Computed values

melt-quenched amorphous InGaZnO4 (quench rate 270 K/ps), O atom (bonded to 1 In and 2 Ga; 3.27 Å from the defect) at an O vacancy (charge 0; the missing O was bonded to 2 In and 2 Zn; nearest metals Zn at 1.5 Å, Zn at 1.9 Å, In at 1.9 Å, In at 2.4 Å and Ga at 3.5 Å) by LAK on r²SCAN geometries (remark: such values missed their lab check; a learned potential made the glass) => quadrupole coupling C_Q of ¹⁷O 4.02 MHz
amorphous 1:3:2 indium-gallium-zinc oxide, O atom (bonded to 3 Ga at 1.85 to 1.94 Å), defect-free, quenched sample 1 by HSE06 on r²SCAN geometries (remark: such values missed their lab check; a learned potential made the glass) => quadrupole coupling C_Q of ¹⁷O 5.30 MHz